DFT results

We ran the study of a defect (r2SCAN, against HSE06's band edges) on a vanadium atom occupying a Sc lattice site in wolframite-type ScTaO4 and found that its defect's formation energy in mid-gap, under the growth that favours it is 0.21 eV and its defect's formation energy in mid-gap on its cheapest site, under the growth that favours it is 0.21 eV.
We ran the study of a defect (r2SCAN+rVV10, against HSE06's band edges) on interstitial H in MgBeTe2 in I-42d and found that its defect's formation energy in mid-gap, under the growth that favours it is 1.53 eV.
When interstitial Zn in AuO in C2/m is calculated with the study of a defect (r2SCAN+rVV10, against HSE06's band edges), the defect's formation energy in mid-gap, under the growth that favours it is 2.34 eV and the interstitial's formation energy in mid-gap, from its element is -1.01 eV.
We ran the study of a defect (r2SCAN, against HSE06's band edges) on the Fe_Zn defect in monoclinic Zn3TeS2 in Cc and found that its defect's formation energy in mid-gap, under the growth that favours it is 0.23 eV.
We ran the study of a defect (r2SCAN, against HSE06's band edges) on the F_i defect in cubic CdZn3Se4 in P-43m and found that its defect's formation energy in mid-gap, under the growth that favours it is 0.94 eV and its interstitial's formation energy in mid-gap, from its element is -2.09 eV.
We ran the study of a defect (r2SCAN+rVV10, against HSE06's band edges) on the O_i defect in B1 PbS and found that its defect's formation energy in mid-gap, under the growth that favours it is 1.43 eV and its interstitial's formation energy in mid-gap, from its element is -0.70 eV.
When the Cl_i defect in wurtzite InP in P63mc is calculated with the study of a defect (r2SCAN+rVV10, against HSE06's band edges), the defect's formation energy in mid-gap, under the growth that favours it is 2.40 eV and the interstitial's formation energy in mid-gap, from its element is 0.68 eV.
We ran the study of a defect (r2SCAN, against HSE06's band edges) on the N_S defect in orthorhombic InS in Pnnm and found that its defect's formation energy in mid-gap, under the growth that favours it is 2.27 eV.